Computed values

DFT-LDA gives Al₂Ni₂RuGe (I4/mmm) (remark: doubtful: it includes the strain energy of another functional's geometry) a RuNi₂Al₃–RuNi₂Ge₃ mixing energy (P4/mmm endmembers as reference) of -15.79 meV per atom.